Simulation summary

## Rb4Ce3YS8 (#166)
r2SCAN+rVV10 results
volume magnetization μ_0M: 0.025 T

## tantalum diantimonide (TaSb2) (#12)
r2SCAN meta-GGA results
real part ε_1 of the complex permittivity for 633 nm light: 18
imaginary part of the relative permittivity at 633 nm: 19